Calculated properties

When Pb incorporated on the Si sublattice in β-Si3N4 (charge 0, atom: N with 2 Si at 1.69 Å and 1 Pb at 2.06 Å, 2.1 Å from the defect) is calculated with r²SCAN, the ground-state partial charge on nitrogen from Bader analysis is -2.04 e and the Bader charge difference Δq of N (defective minus pristine crystal) is 0.27 e.